Computed values

[r2SCAN+rVV10] a free-standing (010) film of 6 cation layers cut from polar orthorhombic (Pca21) ZrO2, polar axis c, with 2 HCl taken up on each face per 27 Å² cell (remark: not checked against measurements): polar displacement at the film center normalized to the bulk value (along the bulk polar direction) = 110 %, abs. IP polar displacement, cations vs. anions, film center = 0.318 Å, out-of-plane polar displacement of cations relative to anions at the film centre (magnitude) = 0.000 Å